First-principles data

| crystal | case | theory | remark | result |
|---|---|---|---|---|
| a-HfO2 with a surface OH coverage of 6.7 per nm² | reaction O-H* + Hf(NMe2)4 → O-Hf(NMe2)3* + HNMe2 (Hf(NMe2)4 = tetrakis(dimethylamido)hafnium) at a full inhibitor layer of 1-octanethiol (bound by OctSH + OH* → C8H17S* + H2O; 4.2 per nm²), less one molecule per cell,, surface cell area 1.19 nm², p = 10 Pa | transition-state theory on rev-vdW-DF2//r²SCAN+rVV10 | not checked against measurements; a surface atom is drawn up, over an unknown barrier; an unconfirmed saddle; one patch of a glass that a learned potential made; the separated products may be too high; with estimated vibrations | log10 of the site-normalized net reaction rate in s⁻¹ at 150 °C, with competing channels neglected -19.0; log10 of the site-normalized net reaction rate in s⁻¹ at 250 °C, with competing channels neglected -16.4; log10 of the site-normalized net reaction rate in s⁻¹ at 350 °C, with competing channels neglected -14.6 |
| TiN(100) (clean surface) | Mo(CO)6 adsorbed on a full inhibitor layer of hexafluoroacetylacetone (enol) (bound by Hhfac → C5HO2F6* + ½ H2; 2.8 per nm²), less one molecule per cell,, surface cell area 1.78 nm² | optB88-vdW//r²SCAN+rVV10 | not checked against measurements; its electronic state is in doubt | molecular adsorption energy (negative if bound) -0.63 eV |
| bare Cu(111) slab | reaction Ru(tmm)(CO)3 → Ru(tmm)(CO)2* + CO* (Ru(tmm)(CO)3 = tricarbonyl(trimethylenemethane)ruthenium) at a full inhibitor layer of butylamine (bound by BuNH2 → C4H10N* + ½ H2; 6.1 per nm²), surface cell area 1.48 nm², p = 10 Pa | transition-state theory on optB88-vdW//r²SCAN+rVV10 | not checked against measurements; a surface atom is drawn up, over an unknown barrier; from a constrained structure, not a true saddle; with estimated vibrations | log10 of the first-order rate constant for reaction of the adsorbed species, in s⁻¹, at 250 °C -31.4 |
| bare W(110) slab | reaction [C4H9S]* + HfCp2Cl2 → Cl* + [C4H9S]Hf(C5H5)2Cl (HfCp2Cl2 = dichlorobis(cyclopentadienyl)hafnium) at a full inhibitor layer of butanethiol (bound by BuSH → C4H9S* + ½ H2; 6.1 per nm²), surface cell area 1.48 nm², p = 10 Pa | transition-state theory on r²SCAN+rVV10 | not checked against measurements; an inhibitor lifts off the surface, over an unknown barrier; from a constrained structure, not a true saddle; with estimated vibrations | k_B T² d ln k/dT for the reaction from the adsorbed state at 250 °C 5.95 eV; log10 A (s⁻¹), reaction from the adsorbed state, 250 °C 12.0; log10 of the first-order rate constant for reaction of the adsorbed species, in s⁻¹, at 250 °C -45.3; log10 of the reaction probability at 250 °C -60.4 |
| bare Ru(0001) slab | H2 adsorbed on a full inhibitor layer of 2,2,6,6-tetramethyl-3,5-heptanedione (enol) (bound by Hthd → C11H19O2* + ½ H2; 1.9 per nm²), surface cell area 1.57 nm² | RPBE//r²SCAN+rVV10 | r2SCAN+rVV10 missed its lab check on layers' densities and losses | molecular adsorption energy (negative if bound) -0.12 eV |
| a-SiO2 with a surface OH coverage of 4.1 per nm² | reaction [C6H5O3P]H* + HfCl4 → [C6H5O3P]HfCl3* + HCl at a full inhibitor layer of phenylphosphonic acid (bound by PhPO3H2 + OH* → PC6H6O3* + H2O; 3.4 per nm²), less one molecule per cell,, surface cell area 1.45 nm², p = 10 Pa | transition-state theory on ωB97M-V//r²SCAN+rVV10 | not checked against measurements; from a constrained structure, not a true saddle; one patch of a glass that a learned potential made; the constraint may raise the top; the products lie above the transition state; the slab has a lower form; with estimated vibrations | log10 of the site-normalized net reaction rate in s⁻¹ at 150 °C, with competing channels neglected 4.2; log10 of the site-normalized net reaction rate in s⁻¹ at 250 °C, with competing channels neglected 4.1; log10 of the site-normalized net reaction rate in s⁻¹ at 350 °C, with competing channels neglected 4.1 |
| bare Mo(110) slab | reaction MoO2Cl2 → MoO2Cl* + Cl* at a full inhibitor layer of 1,3-diisopropylimidazol-2-ylidene (bound by IiPr → C9H15N2* + ½ H2; 2.0 per nm²), less one molecule per cell,, surface cell area 1.54 nm² | rev-vdW-DF2//r²SCAN+rVV10 | not checked against measurements | ΔE_rxn (separated reactants → adsorbed products) -4.82 eV |